Simulation summary

We ran r2SCAN meta-GGA on Zn substituting for Co in Sr2CoNbO6 (Fm-3m) (1 in 4) (remark: doubtful: the cells may be in different spin or electronic states, so their differences needn't come from the stated change) and found that its cell parameter a is 7.927 Å, its average bond length at the dopant site (6 nearest neighbors) is 2.038 Å and its relative change in mean atomic volume is 6.215 %.
We ran r²SCAN+D3(BJ) on Zn replacing In in indium aluminum selenide (InAlSe3) (Cc) (1 in 6) and found that its cell parameter a is 3.899 Å, its length of lattice vector b is 19.93 Å, its unit-cell parameter c is 6.428 Å, its average bond length at the dopant site (6 nearest neighbors) is 2.667 Å and its relative change in mean atomic volume is -2.483 %.
We ran r2SCAN meta-GGA on yttrium manganese sulfide (Y2MnS4) (Cmc21) (remark: not the ground state) and found that its cell parameter a is 3.789 Å, its length of lattice vector b is 12.42 Å and its unit-cell parameter c is 12.84 Å.
When WMo3S2Te6 (Pmm2) is calculated with r²SCAN+rVV10, the cell parameter a is 3.451 Å, the length of lattice vector b is 13.97 Å and the unit-cell parameter c is 5.970 Å.
We ran r2SCAN meta-GGA on Mg replacing Zr in ZrS (zirconium monosulfide) (P4/nmm) (12.5% Mg) and found that its cell parameter a is 3.629 Å, its unit-cell parameter c is 5.475 Å, its average bond length at the dopant site (6 nearest neighbors) is 2.577 Å and its relative change in mean atomic volume is 0.155 %.
When an isolated sheet of Ge2O3 is calculated with r2SCAN meta-GGA, the cell parameter a is 4.856 Å and the vertical height h between the lowest and highest atoms is 4.090 Å.
We ran r2SCAN meta-GGA on Zn replacing In (site 3 of 4) in scandium indium aluminum nitride (ScIn4AlN6) (P3m1) (1 in 16) and found that its cell parameter a is 3.446 Å, its unit-cell parameter c is 16.76 Å, its average bond length at the dopant site (4 nearest neighbors) is 2.040 Å and its relative change in mean atomic volume is -1.094 %.
When Ga replacing Y in yttrium aluminum nitride (YAlN2) (Pna21) (1 in 8) is calculated with HSE06 hybrid DFT, the cell parameter a is 5.890 Å, the length of lattice vector b is 6.875 Å, the unit-cell parameter c is 5.243 Å, the average bond length at the dopant site (4 nearest neighbors) is 2.027 Å and the relative change in mean atomic volume is -2.694 %.